DFT results

With DFT-HSE06, we obtain for C_Si near the 4H-SiC(1-100)/SiO2 interface (0.3 Å into the amorphous SiO2 from interface 1, at a site bonded to 1 C + 3 O) (remark: one site in one model; one charge is only metastable; this method missed its lab check; includes rebonding) an E_opt(+1 → 0) above EV of 4H-SiC of 1.75 eV, a structural relaxation energy after vertical charging, q = +1 to q = 0 of 2.30 eV and an offset ΔQ of the potential energy minima in the configuration coordinate diagram, +1/0 of 3.3 amu^½ Å.
Calculations on *(CH3)2NNH2 → *CH3N(CH2)NH2 + *H on Rh(111) predosed with fluorine to 9.9 atoms nm⁻² (1.01 nm² cell) with r²SCAN+rVV10//rev-vdW-DF2 (remark: the same calculation in rev-vdW-DF2 missed its lab check on clean surfaces' barriers; the slab's lower magnetic state isn't used) yield an activation energy (Ea) relative to the adsorbed reactant state of 0.43 eV and a transition-state energy relative to that on the clean surface, both referenced to the gas phase of -1.48 eV.
With RPBE + defect scattering theory, we obtain for an additional atom of aluminum in nickel monoaluminide (Pm-3m) (having taken the site of one Ni, which it pushed off) (remark: not checked against measurements; a host atom left its site as it relaxed; may depend on the cell's size) a Δρ0/c in the dilute limit of 10.9 μΩ cm per at.%.
Calculations on an O atom (bonded to 3 Ga; 3.30 Å from the defect) at an O vacancy (charge +2; the missing O was bonded to 3 Ga; nearest metals Ga at 1.8 Å, Ga at 2.0 Å, Ga at 2.3 Å, Ga at 2.5 Å and Ga at 3.2 Å) in amorphous oxide of In and Ga in the atomic ratio 1:5 with DFT-r2SCAN (remark: such values missed their lab check; a learned potential made the glass; includes a lasting rearrangement of the glass) yield a C_Q(¹⁷O) of 6.68 MHz and an asymmetry ηQ of the quadrupole coupling tensor of 0.47.
Calculations on Cl trapped at a vacancy of Ir in IrSi (Pnma) (Cl next to 4 Si and 1 Ir) with PBEsol on rescaled r²SCAN geometries (remark: not checked against measurements; the small cell strains the interstitial, raising its energy) yield a binding energy of interstitial chlorine to the vacancy excluding ZPE (positive for attraction) of 3.32 eV and a Cl–vacancy binding energy (relative to interstitial Cl, positive for attraction, with r2SCAN ZPE correction) of 3.32 eV.
With HSE06 on r²SCAN+rVV10 geometries, we obtain for ZrO2, tetragonal, S.G. P42/nmc, cation sites 6.25% La and 6.25% Ta (clamped to the polar phase's (001) plane at +2% biaxial strain, in its own lowest orientation, one quasi-random Zr28La2Ta2O64 cell) (remark: the same calculation in r2SCAN+rVV10 missed its lab check; the tetragonal cell is distorted, and is tetragonal only on average) a ΔE relative to the polar Pca2_1 film of 0.1 meV per formula unit.
Calculations on vacancy-mediated migration of Ga in Ni2Al3 (P-3m1) (on Al's site, paired with a vacancy of Al) with DFT-r2SCAN yield a QTAIM (Bader) net atomic charge of Ga at the saddle point of -0.03 e, a local magnetic moment on Ga in the transition state of 0 Bohr magnetons, a transition-state relaxation volume of -2.5 Å^3, a shortest Ga-Ni interatomic distance at the saddle point of 2.43 Å and a shortest Ga-Al interatomic distance at the saddle point of 2.71 Å.
With DFT-r2SCAN, we obtain for N on O's site in MgZnO2 (Pmc21) (an ordered alloy, on the 2a site with 2 Mg + 2 Zn neighbours at a mean 1.98 Å) (remark: the spin is unsure) a no. of unpaired e⁻ (charge +3) of 2, a no. of unpaired e⁻ (charge +1) of 2, a no. of unpaired e⁻ (charge 0) of 1, a no. of unpaired e⁻ (charge -1) of 0.0, a m_loc(N), q = +3, PAW-sphere projection of 0.78 Bohr magnetons and a m_loc(N), q = +1, PAW-sphere projection of 0.82 Bohr magnetons.
With LAK ΔSCF on r²SCAN geometries, we obtain for an O atom (of a hydroxyl; neighbours In at 2.16 Å (which has 6 O), In at 2.27 Å (6 O), In at 2.32 Å (6 O); H at 0.991 Å; 0.99 Å from the defect) at interstitial H (charge -1; as a hydroxyl; nearest metals In at 2.5 Å, In at 2.7 Å, In at 2.7 Å, In at 2.7 Å and In at 2.8 Å) in amorphous In-Ga oxide (In:Ga = 2:1) (remark: a learned potential made the glass; metals trap two of the electrons, and in HSE06 such forms are almost never as stable as charge +1; includes a lasting rearrangement of the glass; without the cell's charged background, about 0.2 eV higher per unit of positive charge) a core-electron binding energy shift ΔCEBE of O 1s from the O mean in the defect-free film of 1.37 eV.
With ωB97X-D3(BJ), we obtain for the transition state of the gas-phase protolysis SiHI(CH3)2 + HI → SiHI2CH3 + CH4 (singlet path) a H···C separation in the nascent bond of 1.22 Å and a Mayer bond index for the forming H-C bond of 0.53.
With DFT-PBEsol, we obtain for N diffusion along the Σ13 (510)[001] symmetric tilt grain boundary in bcc Mo (remark: the same calculation in r2SCAN missed its lab check) a segregation energy, E_seg, with respect to the most stable bulk site in Mo (negative for attraction) of -1.93 eV.
Calculations on the etch step (*O)SiF3 + FNO(g) → *ONO + SiF4(g) (FNO breaking the last Si-O back bond; once the site has reacted with 1 HF) on hydroxylated (0001) surface of α-quartz SiO2 with 9.7 geminal Si-OH groups per nm² (1.44 nm² cell) with RPBE//r²SCAN+rVV10 (remark: not checked against measurements) yield an energy change on adsorption of the intact reactant (negative if bound) of 0.03 eV, a reaction energy ΔEr (free reactants → free products) of -0.20 eV, an energy of reaction for the most favourable site examined, with reactants and products at infinite separation of -0.44 eV and a reaction energy ΔEr (free reactants to adsorbed products, desorption excluded) of -0.08 eV.
With DFT-r2SCAN, we obtain for an In atom (bonded to 5 O; 4.00 Å from the defect) at interstitial H (charge -1; as H on metal; nearest metals Ga at 1.9 Å, Ga at 2.0 Å, In at 2.0 Å, Zn at 2.6 Å and In at 3.3 Å) in amorphous mixed oxide of indium, gallium and zinc in the atomic proportions 2:3:1 (remark: not checked against measurements; a learned potential made the glass; usually not the lowest form at this charge; without the cell's charged background, about 0.2 eV higher per unit of positive charge; with the core hole its sign may differ) an In 1s XPS binding energy shift (initial-state approximation) referenced to the mean of all In sites in the defect-free film of -0.12 eV and a defect-induced initial-state shift in the In 1s binding energy of the same atom of -0.04 eV.
Calculations on the gas-phase dissociative electron attachment e⁻ + Co(CO)2(NO)(NCMe) → Co(CO)(NO)(NCMe)⁻ (rearranged) + CO (NCMe: acetonitrile) with ωB97M-V//ωB97X-D3(BJ) (remark: not checked against measurements; the double hybrid and the other functionals disagree; spin-contaminated) yield a 0 K thermochemical limit for the reaction of 0.06 eV.
Calculations on Se at the O position in monoclinic gallia (on the O site with 4 Ga neighbours at a mean 2.01 Å, net spin 1 μB at charge +5 and 0 μB at charge +4) with DFT-HSE06 (remark: it has rearranged away from the named sites; one charge is never the lowest (negative U); an unsure charge correction; from an extrapolated curve; such barriers missed their lab check, and real ones can be far lower) yield an electron capture barrier Eb (classical, CCD, initial charge state q = +5) of 0.77 eV.
With DFT-r2SCAN, we obtain for F_O-doped Zn2SnO4 (P4122) at 6.25% site fraction, 3.1×10²¹ F/cm³ (periodic array of neutral dopants, site beside 3 Zn and 1 Sn, at the undoped r2SCAN lattice, a competing form, moved to the site beside 2 Zn and 2 Sn, site symmetry 1) (remark: not checked against measurements) a relative energy with respect to the preferred configuration with site symmetry 1 of 0.23 eV, a mean F nearest-neighbour bond length of 2.276 Å, a shortest distance from F to an atom in its first coordination shell of 2.129 Å, a longest bond length around F of 2.427 Å and an off-site displacement of the fluorine atom of 0.16 Å.
Calculations on Bi at the As position in ordered AlSb0.5As0.5 (P-4m2) (an ordered alloy) with DFT-HSE06 yield a minimum Bi–Al interatomic distance in charge state 0 of 2.68 Å and a Bi off-site displacement, q = 0 of 0.00 Å.
With DFT-r2SCAN, we obtain for Re at the Nb position in ferroelectric lithium metaniobate (R3c) a minimum Re–O interatomic distance in charge state -1 of 1.98 Å and a Re off-site displacement, q = -1 of 0.13 Å.
Calculations on a short-circuited metal/insulator/metal stack of monoclinic P21/c HfO2(001) with O-terminated RuO2(100) contacts on both sides (8 cation planes thick, clamped to the polar phase's lattice, twofold axis a along the polar phase's long axis, rutile RuO2 strained to fit the film, single domain) with TASK on r²SCAN+rVV10 geometries (remark: not checked against measurements; an electrode reconstructed; an interface reacted) yield a magnitude of the film's internal electric field along the surface normal of 0.0 MV/cm.
Calculations on the ligand transfer F* + Ga(CH3)3 → CH3* + GaF(CH3)2, which hands CH3 to a top Zr atom (originally bonded to 6 F) on β-ZrF4(100) surface (1.54 nm² cell) with HSE06-D3(BJ)//r²SCAN+rVV10 (remark: r2SCAN+rVV10 missed its lab check on barriers; a higher saddle may lie on the way; a lower path may exist) yield an intrinsic barrier from the adsorbed state of 0.14 eV, an apparent activation barrier relative to the separated reactants of -0.69 eV and a reverse reaction barrier with the products still adsorbed of 0.20 eV.
With TASK on r²SCAN geometries, we obtain for Ta_Zn-doped Zn2SnO4 (P4122) at 6.25% site fraction, 1.5×10²¹ Ta/cm³ (periodic array of neutral dopants, site beside 6 O, at the undoped r2SCAN lattice, site symmetry 1, no spin-orbit coupling) (remark: not checked against measurements; its carriers are neither clearly free nor bound) a centroid of the second-lowest majority-spin Ta d band in the conduction band, measured from the valence band maximum of 5.53 eV, a second-lowest majority-spin Ta d resonant band minimum in the conduction band relative to the VBM of 5.07 eV, an upper edge of the second-lowest majority-spin Ta d resonance in the conduction band relative to the VBM of 6.13 eV, an electron occupancy of the next-to-lowest majority-spin Ta d level lying in the conduction band of 0.0 % and a Ta weight of the second-lowest majority-spin Ta d level in the CB of 46 %.
Calculations on a C atom (in C5H5; bonded to H and 2 C; one of 3 alike) of reacted MgCp2 (turned into C10H10ClMg (with Cl from the slab, on Cl and Si)) on Si0.5Ge0.5(100)-(2×1):Cl with one Cl per dimer atom (coverage 0.82 per nm²) with HSE06 ΔSCF on r²SCAN+rVV10 geometries (remark: its lab check passed, but had no case like this; one random arrangement of the alloy; other products may be lower; less sure, as electrons probably drifted into a level that the hole pulls down) yield a C 1s core-level binding energy (CLBE, from the surface's pre-adsorption vacuum level, aligned to one measured peak) of 289.82 eV.
With PBEsol ΔSCF on r²SCAN+rVV10 geometries, we obtain for a surface O atom (bonded to 3 Zn; 2.7 Å below the adsorbate-free surface's top heavy atom) beside intact adsorbed SiMe3Cl on wurtzite ZnO(10-10) face after fluorination to 11.9 F atoms per nm² (coverage 0.75 per nm²) (remark: its lab check passed, but had no case like this; the surface is metastable, as it has a lower form; at best metastable, as a reacted form is lower; a bond of the surface opens) an O 1s core-level binding energy (CLBE, from the surface's pre-adsorption vacuum level, aligned to one measured peak) of 536.55 eV and an EB(O 1s) − EB(substrate O 1s) of -0.64 eV.
Calculations on an O vacancy near the interface of amorphous Al2O3 on β-Ga2O3(-201) (1.4 Å into the amorphous Al2O3 from interface 1) with HISS (remark: one site in one model; shallow levels aren't counted; a lower structure may be missing) yield a stable charge state q for EF at valence-band maximum of β-Ga2O3 of 2 e and a lowest-formation-energy charge state, EF at CBM of β-Ga2O3 of 0.00 e.
Calculations on an O atom (bonded to 3 Ga at 1.85 to 2.05 Å) in amorphous oxide of Ga and Zn in the atomic ratio 5:1 (defect-free, quenched sample 5) with HSE06 on r²SCAN geometries (remark: such values missed their lab check; a learned potential made the glass) yield a C_Q(¹⁷O) of 5.94 MHz.
Calculations on the aqueous conversion of [Sb(H3SiO4)2(OH)(H2O)] (seesaw, singlet, ligand bound by 2 O, protonated at O ×6) to [Sb(H3SiO4)2(OH)(H2O)2] (square pyramidal, singlet, ligand bound by 2 O, protonated at O ×6) (balanced by liquid water; ligand, in any protonation state: silicate) with LC-ωPBE-D3(BJ)/SMD//B3LYP-D4 with no outer waters (remark: not checked against measurements) yield a ΔG⦵ at 25 °C of 18.4 kJ/mol.
Calculations on ZrO2:Ga (Pca2₁, 6.25% cation-site substitution, 1.56% of O sites vacant for charge balance) ((001) film at -1% biaxial strain, one quasi-random Zr30Ga2O63 cell, uniform polarization reversal with the polar and spacer layers swapping roles) with r²SCAN+rVV10 yield a mean displacement of the anion sublattice relative to the cation sublattice of 0.488 Å and a Z* of an anion averaged over its travel of -2.01 e.
With r²SCAN+rVV10//rev-vdW-DF2, we obtain for adsorbed SiHI2 on the silicon-terminated (10-12) surface of NbSi2 already bearing 7.8 CH3 per square nanometer (1.53 nm² cell) (remark: the same calculation in rev-vdW-DF2 missed its lab check on clean surfaces; the surface itself rearranges; the layer rearranges into a higher form than its reference, and a lower one may exist; an adsorbate has partly split; may include a further rebuilding of the surface) a ΔEf (vs. HI(g), SiH4(g), H2(g)) of -1.72 eV.
Calculations on an extra S atom in amorphous TiN (mean over cells) with DFT-r2SCAN (remark: not checked against measurements; an unconverged hop may be higher; one hop may have a higher saddle; a learned potential made the glass) yield a zero-point correction to the activation energy of permeation (from triplet S2 gas) of 0.03 eV.
With DFT-r2SCAN, we obtain for an Rh atom dissolved interstitially in amorphous ZnSnO3 (charge -1, mean over cells' lowest sites) (remark: a learned potential made the glass; charge or spin leaves the guest in some cells) a Bader charge on the Rh atom of 0.43 e and a total spin moment M_tot of 0.0 Bohr magnetons.
With DFT-r2SCAN, we obtain for an O atom (bonded to 1 In and 3 Zn; 3.57 Å from the defect) at interstitial H (charge -1; as H on metal; nearest metals Zn at 1.6 Å, Ga at 2.9 Å, In at 3.0 Å, Zn at 3.0 Å and In at 3.5 Å) in amorphous mixed oxide of indium, gallium and zinc in the atomic proportions 2:1:2 (remark: such values missed their lab check; a learned potential made the glass; usually not the lowest form at this charge) a C_Q(¹⁷O) of 3.20 MHz and an asymmetry ηQ of the quadrupole coupling tensor of 0.43.
Calculations on solid Ga(iPr-guan)2H (molecular crystal, space group P21/c, 4 formula units per primitive cell, hypothetical packing copied from the Al analogue) with r²SCAN-D4//rev-vdW-DF2 (remark: the same calculation in rev-vdW-DF2 missed its lab check on differences between like compounds) yield a static sublimation energy without vibrational contributions of 117.4 kJ/mol, an enthalpy of sublimation at 298 K, estimated as the static sublimation energy minus 2RT of 112.5 kJ/mol and a D4 dispersion contribution to the static sublimation energy of 84.4 kJ/mol.